Simulation summary

Formula, Symmetry, Functional, Remark, Maximum atomic magnetic moment μ_max [Bohr magnetons], Spontaneous magnetization [T], E(lowest non-FM order) − E(FM) [meV per magnetic atom]
Rb2NaRuCl6, P-3m1, r2SCAN+rVV10, the magnetic order is undecided, 0.74, 0.00, 0.0